DFT results

With LAK on r2SCAN geometries, we obtain for an O atom (bonded to 1 In, 1 Ga and 1 Zn; 2.87 Å from the defect) at interstitial H (charge +1; as a hydroxyl; nearest metals In at 2.4 Å, Zn at 2.5 Å, Zn at 2.6 Å, In at 2.6 Å and Ga at 2.7 Å) in InGaZnO4 (amorphous) (remark: such values missed their lab check; a learned potential made the glass) a ¹⁷O quadrupolar coupling constant C_Q of 4.95 MHz.